DFT results

When the aqueous cleavage of the Ta-O bond of TaO(OH)2-OTaO(OH)2 (a cluster model of Ta2O5) by HO2⁻ (keeping its O-O bond) (3 further explicit waters, etchant at 1 mol/L, a path on which the metal first binds the new group) is calculated with ωB97M-V/SMD//B3LYP-D4 (remark: this method missed its lab check; no saddle was found, so a constrained structure stands in for it; includes the metal's uptake of water; the metal may hold too few waters; forms with a further bridge, which can be much lower, were left out), the electronic energy of the fourth transition state relative to the separated reactants (Ta-O breaks) is -169.6 kJ/mol. We ran ωB97M-V/SMD//B3LYP-D4 on the aqueous oxidation of the Si-H bond of Si(NH2)3-H (a cluster model of hydrogen-rich nitride or polysilazane) by H2O2 (microsolvated by 3 additional H2O, c(etchant) = 1 mol/L, oxidation in multiple steps) (remark: this method missed its lab check) and found that its electronic energy of the fourth transition state relative to the separated reactants (2 H transfers) is -25.9 kJ/mol, its electronic energy of the fourth intermediate relative to the separated reactants (adduct) is -97.8 kJ/mol and its electronic energy of the product complex relative to the separated reactants is -532.9 kJ/mol.